DFT results

With GGA-PBEsol, we obtain for the $\mathrm{Br_{Te}}$ defect (site 4 of 4) in trigonal Sn$_{4}$AsTe$_{7}$ [P-3m1] (substitution level 1/21) an average DOS within approximately ±0.4 eV of the Fermi level of 0.418 states/eV per atom.